[HSE06] orthorhombic Ge2N8SiZr3 (space group #44), neutral Ge vacancy, supercell size: 28 atoms (remark: doubtful: the cell, or its vacuum, may be too small for this result): calculated largest energy gap near the Fermi level = 2.306 eV, calculated highest occupied to lowest unoccupied eigenvalue gap = 2.306 eV
[HSE06] hexagonal Cu4Sc3Si2 (space group #189), (10-10) surface, film thickness 16.4 Å: electronic density of states near the Fermi level (within about 0.2 eV) = 0.361 states/eV per atom
[BEEF-vdW] rhombohedral InNTi2 (space group #160), N-site C, 1/7 substitution (remark: doubtful: it includes the strain energy of another functional's geometry): substitution energy E_sub = 1.2 eV
[r2SCAN+D4+SOC] monoclinic ordered ZnS0.6Te0.4 (space group #8), neutral Te-on-S antisite defect (site 1 of 3), 30-atom simulation cell, with respect to the elemental phases (remark: doubtful: it includes the strain energy of another functional's geometry): defect formation enthalpy ΔHf = 0.8 eV